Formula  Symmetry  Functional  Formation energy [eV per atom]
Er7PtS5  #63  DFT (r2SCAN)  -1.99
Cs3Ca2F7  I4/mmm  r2SCAN+rVV10  -3.65
ZnAl2Te4  I-4  HSE06+D3  -0.53
KHTeOF4  #4  r2SCAN+rVV10  -2.22
La2TiN3  Immm  DFT (r2SCAN)  -1.55
Na2GeTeO6  P-31c  HSE06+D3  -1.65
Sc2InTe  P63/mmc  r2SCAN+rVV10  -0.81
Li3Y5S8  #166  r2SCAN+rVV10  -2.19